{"formula": "Li3AlMo2O6(AsO4)2", "sg": "P-1", "case": "electrons", "xc": "HSE06 with spin–orbit coupling", "S (300 K, doping 1e+18 cm⁻³) [μV/K]": -692, "S (300 K, doping 1e+19 cm⁻³) [μV/K]": -494, "S (300 K, doping 1e+20 cm⁻³) [μV/K]": -299, "S (300 K, doping 1e+21 cm⁻³) [μV/K]": -123}
{"formula": "LaMn2Ge2", "sg": "I4/mmm, #139", "xc": "r2SCAN", "maximum phonon frequency [cm-1]": 240, "first moment of the normalized phonon density of states [cm-1]": 155, "Debye temperature from the mean phonon frequency [K]": 298, "largest frequency gap in the phonon band structure [cm-1]": 0, "zero-point energy [meV per atom]": 28.9, "specific heat capacity at constant volume c_V (T = 298 K) [J/g·K]": 0.300}
{"formula": "Rh(SO4)F", "sg": "P-1", "xc": "r2SCAN", "maximum phonon frequency [cm-1]": 1190, "highest LO phonon frequency at Γ [cm-1]": 1171, "first moment of the normalized phonon density of states [cm-1]": 490, "Debye temperature from the mean phonon frequency [K]": 941, "largest frequency gap in the phonon band structure [cm-1]": 297, "zero-point energy [meV per atom]": 91.2}
{"formula": "DyCuOSe", "sg": "P4/nmm, #129", "xc": "r2SCAN", "minimum dysprosium–oxygen bond distance d_min [Å]": 2.23, "minimum copper–selenium bond distance d_min [Å]": 2.50}
{"formula": "CaFeV(P2O7)2", "sg": "P1, #1", "xc": "r²SCAN+U and HSE06", "remark": "signs depend on the cell's orientation", "d21 [pC/N]": 0.2, "d22 [pC/N]": 1.2, "d23 [pC/N]": 0.3, "d24 [pC/N]": -4.4, "d25 [pC/N]": -0.1, "d26 [pC/N]": -3.0}
{"formula": "AgFeO2", "sg": "C2/c, #15", "case": "evaluated at temperature T = 600 K", "xc": "r²SCAN+U", "percentage ratio of third-order to harmonic forces under classical thermal sampling": 28, "percentage of the inverse lifetime of heat-carrying phonons due to four-phonon collisions": 19, "Wigner coherence term as a percentage of total κ_L": 13}
{"formula": "Ag2GaSbSe4", "sg": "I-4", "xc": "r²SCAN and r²SCAN+rVV10", "remark": "has imaginary modes", "high-frequency dielectric constant ε_∞": 9.31, "refractive index": 3.05, "n_max − n_min": 0.085, "below-gap reflectance": 0.256, "electronic polarizability volume [Å³ per formula unit]": 38.5, "max. polar LO freq. [cm-1]": 244}
{"formula": "ZnBeS2", "sg": "Pmc21, #26", "xc": "r2SCAN", "Frohlich coupling strength for holes": 0.984, "E_b (hole polaron) [meV]": 54, "polaron-renormalized hole effective mass [m_e]": 0.87, "average longitudinal optical (LO) phonon energy [meV]": 54}